Computed values

## uranyl oxide in No. 63
r2SCAN+rVV10 results
crystallographic density D$_x$: 6.02 g/cc
cohesive energy of the solid: 6.79 eV/atom
expt.: UO3 (γ, monoclinic): density 8.01 g/cm³

## GdReN$_3$ in No. 194
DFT-r2SCAN results
crystallographic density D$_x$: 9.75 g/cc
formation energy with respect to competing phases: 292 meV per atom
cohesive energy of the solid: 5.76 eV/atom
density of states at the Fermi level: 0.08 per eV per atom

## LuCu$_5$ in No. 216
DFT-r2SCAN results
crystallographic density D$_x$: 9.94 g/cc
cohesive energy of the solid: 4.15 eV/atom
density of states at the Fermi level: 0.54 per eV per atom

## Zr2CAs in R-3m
DFT-r2SCAN results
crystallographic density D$_x$: 6.80 g/cc
formation energy with respect to competing phases: 63 meV per atom
cohesive energy of the solid: 6.57 eV/atom
density of states at the Fermi level: 0.36 per eV per atom

## K$_5$AgAs$_2$ in No. 194
r2SCAN+rVV10 results
crystallographic density D$_x$: 2.77 g/cc
formation energy with respect to competing phases: 7 meV per atom
cohesive energy of the solid: 2.21 eV/atom

## Zr$_2$BeAl$_3$ in No. 194
DFT-r2SCAN results
crystallographic density D$_x$: 4.54 g/cc
formation energy with respect to competing phases: 34 meV per atom
cohesive energy of the solid: 4.82 eV/atom
density of states at the Fermi level: 0.47 per eV per atom

## Li5Tc3O13 in P63
DFT-r2SCAN results
crystallographic density D$_x$: 3.06 g/cc
formation energy with respect to competing phases: 75 meV per atom
cohesive energy of the solid: 4.80 eV/atom

## EuGdN$_2$ in No. 123
DFT-r2SCAN results
crystallographic density D$_x$: 8.95 g/cc
formation energy with respect to competing phases: 9 meV per atom
cohesive energy of the solid: 5.37 eV/atom
density of states at the Fermi level: 0.90 per eV per atom

## Nb$_6$RhAu in No. 200
DFT-PBE results
crystallographic density D$_x$: 10.13 g/cc
formation energy with respect to competing phases: -2 meV per atom
cohesive energy of the solid: 6.54 eV/atom
density of states at the Fermi level: 0.94 per eV per atom

## YB3C3 in Pm-3n
DFT-PBE results
crystallographic density D$_x$: 4.71 g/cc
cohesive energy of the solid: 6.71 eV/atom

## Rb$_3$FeF$_6$ in No. 225
r2SCAN+U results
crystallographic density D$_x$: 3.76 g/cc
formation energy with respect to competing phases: 18 meV per atom

## Sr$_3$Fe$_2$O$_5$Cl$_2$ in No. 139
DFT-PBE results
crystallographic density D$_x$: 4.49 g/cc
cohesive energy of the solid: 4.85 eV/atom

## Ca2MgWO6 in P21/c
DFT-r2SCAN results
crystallographic density D$_x$: 5.52 g/cc
formation energy with respect to competing phases: -22 meV per atom
cohesive energy of the solid: 6.10 eV/atom

## Sr3Mn4Rh2As6 in I4/mmm
DFT-r2SCAN results
crystallographic density D$_x$: 5.94 g/cc
formation energy with respect to competing phases: 9 meV per atom
cohesive energy of the solid: 4.00 eV/atom
density of states at the Fermi level: 0.33 per eV per atom

## strontium oxyorthosilicate in No. 140
DFT-PBE results
crystallographic density D$_x$: 4.69 g/cc
formation energy with respect to competing phases: 20 meV per atom
cohesive energy of the solid: 5.71 eV/atom

## Cs$_2$MoO$_2$Cl$_4$ in No. 44
DFT-PBE results
crystallographic density D$_x$: 3.19 g/cc
formation energy with respect to competing phases: -24 meV per atom
cohesive energy of the solid: 3.94 eV/atom

## CsPdH in No. 63
DFT-r2SCAN results
crystallographic density D$_x$: 5.01 g/cc
formation energy with respect to competing phases: -40 meV per atom
cohesive energy of the solid: 2.67 eV/atom

## LaCo$_2$ in No. 191
DFT-r2SCAN results
crystallographic density D$_x$: 7.19 g/cc
cohesive energy of the solid: 4.46 eV/atom
density of states at the Fermi level: 0.275 per eV per atom

## La$_{10}$Te$_9$ in No. 83
r2SCAN+rVV10 results
crystallographic density D$_x$: 6.36 g/cc
formation energy with respect to competing phases: 48 meV per atom
cohesive energy of the solid: 5.11 eV/atom
density of states at the Fermi level: 0.73 per eV per atom

## ZrCuZn in No. 91
DFT-r2SCAN results
crystallographic density D$_x$: 7.67 g/cc
formation energy with respect to competing phases: 33 meV per atom
cohesive energy of the solid: 3.93 eV/atom
density of states at the Fermi level: 0.64 per eV per atom

## Cs$_2$Pt$_3$Te$_2$O$_{12}$ in No. 2
DFT-r2SCAN results
crystallographic density D$_x$: 6.04 g/cc
formation energy with respect to competing phases: -3 meV per atom

## KBi$_2$Cl$_7$ in No. 65
r2SCAN+rVV10 results
crystallographic density D$_x$: 3.73 g/cc
formation energy with respect to competing phases: 70 meV per atom
cohesive energy of the solid: 2.90 eV/atom

## KAu$_4$Sn$_2$ in No. 120
DFT-r2SCAN results
crystallographic density D$_x$: 10.68 g/cc
formation energy with respect to competing phases: 23 meV per atom
cohesive energy of the solid: 3.24 eV/atom
density of states at the Fermi level: 0.30 per eV per atom

## LaNbSi in No. 129
DFT-r2SCAN results
crystallographic density D$_x$: 6.14 g/cc
formation energy with respect to competing phases: 24 meV per atom
cohesive energy of the solid: 5.61 eV/atom
density of states at the Fermi level: 0.55 per eV per atom